{"formula": "monoclinic BaGaH₄I", "sg": "C2/m, no. 12", "xc": "DFT (r2SCAN)", "principal EFG component V_zz at the Ba site [×10²¹ V/m²]": 1.31, "η_Q(Ba)": 0.34, "magnitude of the Ba quadrupole coupling constant [MHz]": 7.45, "position of the highest-frequency peak in the barium NQR spectrum [MHz]": 3.80, "principal EFG component V_zz at the Ga site [×10²¹ V/m²]": 5.32, "η_Q(Ga)": 0.50}
{"formula": "monoclinic Y₃Te₂S₂", "sg": "C2/m, no. 12", "xc": "r2SCAN+rVV10", "principal EFG component V_zz at the Te site [×10²¹ V/m²]": -5.11, "η_Q(Te)": 0.49, "principal EFG component V_zz at the S site [×10²¹ V/m²]": -1.48, "η_Q(S)": 0.77, "magnitude of the S quadrupole coupling constant [MHz]": 2.48, "position of the highest-frequency peak in the sulfur NQR spectrum [MHz]": 1.36}
{"formula": "orthorhombic BPS₄ (boron thiophosphate)", "sg": "I222, no. 23", "xc": "r2SCAN+rVV10", "principal EFG component V_zz at the S site [×10²¹ V/m²]": 17.3, "η_Q(S)": 0.91, "magnitude of the S quadrupole coupling constant [MHz]": 29.1, "position of the highest-frequency peak in the sulfur NQR spectrum [MHz]": 16.4}
{"formula": "Y3Mg2", "sg": "R-3c", "xc": "DFT (r2SCAN)", "principal EFG component V_zz at the Y site [×10²¹ V/m²]": -2.09, "η_Q(Y)": 0.54, "principal EFG component V_zz at the Mg site [×10²¹ V/m²]": 0.95, "η_Q(Mg)": 0.00, "magnitude of the Mg quadrupole coupling constant [MHz]": 4.55, "position of the highest-frequency peak in the magnesium NQR spectrum [MHz]": 1.37}